DFT results

Q: What does r2SCAN+rVV10 with HSE06 band edges give for Fm-3m SrO(100) on Pm-3m KMnF3(100)?
A: The valence band discontinuity ΔE<sub>v</sub> (positive if higher in SrO) is -0.613 eV and the conduction band discontinuity ΔE<sub>c</sub> (positive if higher in SrO) is -0.915 eV.

Q: What does r2SCAN+rVV10 give for Y<sub>2</sub>HTe (No. 186)?
A: The D<sub>calc</sub> is 5.49 g/cm^3, the E<sub>compound</sub> − E<sub>competing</sub> phases is 19 meV/atom, the cohesive energy E<sub>c</sub> is 4.47 eV per atom and the N(E<sub>F</sub>) is 0.42 per eV per atom.

Q: What does r2SCAN+rVV10 with HSE06 band edges give for Fm-3m Pt(100) on 6H SiC(10-10) (remark: this method failed a lab check: a barrier's change between two metals on one substrate)?
A: The n-type Schottky barrier is 1.88 eV and the p-type Schottky barrier is 1.03 eV.

Task: estimate the HSE06 with spin–orbit coupling result for the interface of MgSe with AlAs on a (110) In<sub>0.3125</sub>Ga<sub>0.6875</sub>As substrate (remark: this method failed a lab check: barrier for electrons).
Answer: conduction band discontinuity ΔE<sub>c</sub> (positive if higher in AlAs) -0.0560 eV

Q: What does r2SCAN+rVV10 with HSE06 band edges give for the graphite/1L-Bi<sub>2</sub>Se<sub>3</sub> contact (remark: this method failed a lab check: a barrier's change between two contacts, against spectra)?
A: The p-type Schottky barrier is 1.52 eV.

Q: What does r2SCAN+rVV10 give for ScS(100) (Fm-3m)/Ru<sub>7</sub>B<sub>3</sub>(10-10) (P6<sub>3</sub>mc)?
A: The work of separation is 3.05 J m⁻², the shortest nearest-neighbor distance across the interface is 2.42 Å and the contact potential difference is -1.99 eV.

Task: estimate the r2SCAN+rVV10 result for I4/mmm SnF4(001) on P63/mmc MoSe2(0001), fit 2.
Answer: work of separation 0.231 J m⁻², shortest nearest-neighbor distance across the interface 3.06 Å and interfacial dipole 1.83 eV

Q: What does r2SCAN+rVV10 with HSE06 band edges give for the NaF(100) (Fm-3m)/LaVO<sub>4</sub>(010) (P2<sub>1</sub>/c) interface, lattice match 2?
A: The valence band discontinuity ΔE<sub>v</sub> (positive if higher in NaF) is -1.05 eV and the conduction band discontinuity ΔE<sub>c</sub> (positive if higher in NaF) is 2.66 eV.

Q: What does r2SCAN+rVV10 with HSE06 band edges give for F-43m GaAs(110) on Fm-3m CaO(100)?
A: The valence band discontinuity ΔE<sub>v</sub> (positive if higher in GaAs) is 1.82 eV and the conduction band discontinuity ΔE<sub>c</sub> (positive if higher in GaAs) is -2.19 eV.

Task: estimate the DFT-r2SCAN result for Zr<sub>2</sub>Te (10-11) (No. 189).
Answer: surface energy 1.0 J m⁻²

Task: estimate the DFT-r2SCAN result for Ca<sub>2</sub>HfZrO<sub>6</sub> (No. 86).
Answer: strain ε of the best symmetry-retaining coincidence lattice with Ge(001) 0.3 %, minimum matching area on Ge(001) within 2% lattice mismatch 64 Å², lattice mismatch strain with Ge(001) for the best simple match that retains symmetry 0.3 % and misfit strain for the best simple lattice match to Ge(001) 0.3 %

Q: What does r2SCAN+rVV10 give for two-layer TaS<sub>2</sub>?
A: The layer-breathing force constant per unit area (K<sub>z</sub>) is 70.5 GPa/nm, the shear stiffness is 22.9 GPa/nm and the interlayer gap between outermost atomic planes is 2.99 Å.

Task: estimate the r2SCAN+rVV10 result for two-layer ZrGeTe (remark: this method failed a lab check: work of separation).
Answer: work of separation 0.478 J m⁻²

Task: estimate the DFT-r2SCAN result for Hf<sub>3</sub>P (121) (No. 82).
Answer: surface energy 2.1 J m⁻²

Task: estimate the r2SCAN+rVV10 result for BaWO<sub>4</sub>(001) (I4<sub>1</sub>/a)/NiO(100) (Fm-3m).
Answer: work of separation 0.829 J m⁻², shortest nearest-neighbor distance across the interface 2.16 Å and interfacial dipole -0.298 eV

Q: What does HSE06 with spin–orbit coupling give for the interface of InAs with Al<sub>0.6875</sub>Ga<sub>0.3125</sub>As<sub>0.5625</sub>Sb<sub>0.4375</sub> on a (001) InP substrate?
A: The valence band discontinuity ΔE<sub>v</sub> (positive if higher in InAs) is 0.0696 eV and the computed E<sub>g</sub>(InAs) is 0.319 eV.

Q: What does r2SCAN+rVV10 with HSE06 band edges give for YSi<sub>2</sub>(11-20) (P6/mmm) on MoTe<sub>2</sub>(0001) (P6<sub>3</sub>/mmc) (remark: this method failed a lab check: a barrier's change between two metals on one substrate)?
A: The n-type Schottky barrier is 0.213 eV and the p-type Schottky barrier is 0.996 eV.

Task: estimate the DFT-r2SCAN result for Sc<sub>3</sub>MgO (No. 156) (remark: the crystal is unstable).
Answer: energy released on reaction with solid magnesium 0.09 eV per Mg atom

Task: estimate the DFT-HSE06 result for K<sub>2</sub>La<sub>2</sub>ZrO<sub>6</sub> (No. 63).
Answer: computed energy band gap 5.2 eV

Q: What does DFT-r2SCAN give for Er<sub>2</sub>RuIr (212) (No. 123)?
A: The E<sub>vac</sub> − E<sub>F</sub> is 3.4 eV.

Task: estimate the r2SCAN+rVV10 result for Sr<sub>4</sub>As<sub>2</sub>O(101) (I4/mmm)/CaAgAs(10-10) (P-62m).
Answer: work of separation 1.11 J m⁻², shortest nearest-neighbor distance across the interface 2.18 Å and interfacial dipole -1.91 eV

Q: What does r2SCAN+rVV10 with HSE06 band edges give for Fm-3m Ag(110) on Fm-3m CaO(100), fit 2 (remark: this method failed a lab check: a barrier's change between two metals on one substrate)?
A: The n-type Schottky barrier is 2.89 eV and the p-type Schottky barrier is 2.42 eV.

Task: estimate the r2SCAN+rVV10 result for TiN(100) (Fm-3m)/KCl(100) (Fm-3m).
Answer: shortest nearest-neighbor distance across the interface 3.09 Å and interfacial dipole 0.636 eV

Q: What does r2SCAN+rVV10 give for CdS(110) (F-43m)/InGaP<sub>2</sub>(100) (P-4m2) [zincblende (110)]?
A: The work of separation is 1.50 J m⁻², the shortest nearest-neighbor distance across the interface is 2.35 Å and the interfacial dipole is -0.122 eV.

Task: estimate the r2SCAN+rVV10 with HSE06 band edges result for the PrNbO<sub>4</sub>(110) (C2/c)/BaO<sub>2</sub>(001) (I4/mmm) interface (remark: 4f levels left out).
Answer: valence band discontinuity ΔE<sub>v</sub> (positive if higher in PrNbO<sub>4</sub>) -0.864 eV and conduction band discontinuity ΔE<sub>c</sub> (positive if higher in PrNbO<sub>4</sub>) 0.518 eV

Task: estimate the r2SCAN+rVV10 result for P4/nmm SnO(001) on Pnma SnS(100).
Answer: work of separation 0.318 J m⁻², shortest nearest-neighbor distance across the interface 3.78 Å and interfacial dipole 0.0272 eV

Task: estimate the r2SCAN+rVV10 with HSE06 band edges result for the NaBr(100) (Fm-3m)/RuSe<sub>2</sub>(100) (Pa-3) interface.
Answer: valence band discontinuity ΔE<sub>v</sub> (positive if higher in NaBr) -1.84 eV and conduction band discontinuity ΔE<sub>c</sub> (positive if higher in NaBr) 2.27 eV

Task: estimate the HSE06 with spin–orbit coupling result for the interface of InAlP (62.5% In) with ZnCdSe (75% Zn) on a (110) In<sub>0.25</sub>Ga<sub>0.75</sub>As substrate (remark: this method failed a lab check: barrier for electrons).
Answer: conduction band discontinuity ΔE<sub>c</sub> (positive if higher in Zn<sub>0.75</sub>Cd<sub>0.25</sub>Se) -0.476 eV

Task: estimate the r2SCAN+rVV10 result for Fm-3m BaSe(100) on I4/mmm SrO2(001).
Answer: work of separation 0.434 J m⁻², shortest nearest-neighbor distance across the interface 2.68 Å and interfacial dipole 0.140 eV

Task: estimate the r2SCAN+rVV10 result for P4/nmm HfSiS(001) on Fm-3m KH(100) (remark: this method failed a lab check: work of separation).
Answer: work of separation 0.240 J m⁻²

Task: estimate the r2SCAN+rVV10 result for the Mo(110)/ZrC(001) (rock salt type) interface.
Answer: work of separation 3.46 J m⁻², effective work of adhesion min(W<sub>sep</sub>, 2γ_metal) 3.46 J m⁻², contact angle 88.4 ° and interfacial distance 1.69 Å

Q: What does r2SCAN+rVV10 give for MoSi<sub>2</sub>(001) (I4/mmm)/GaN(10-10) (P6<sub>3</sub>mc) (remark: this method failed a lab check: work of separation)?
A: The work of separation is 2.80 J m⁻².